Task: estimate the r2SCAN result for ZrTa2AlC2 in P6_3/mmc.
Answer: α_sol (flat surface) 47 %, localized surface plasmon resonance quality factor −ε1/ε2 at 633 nm 0.00, reflectance (633 nm) 51 %, difference in reflectivity between polarization directions at a wavelength of 633 nm 3 points and ratio of the second-largest to the largest principal plasma energy 1

Q: What does r2SCAN give for SrBiAs in P2_1/m?
A: The α_sol (flat surface) is 41 %, the localized surface plasmon resonance quality factor −ε1/ε2 at 633 nm is 1.18, the reflectance (633 nm) is 63 % and the light transmittance τv of a layer of thickness 10 nm under daylight illumination is 61 %.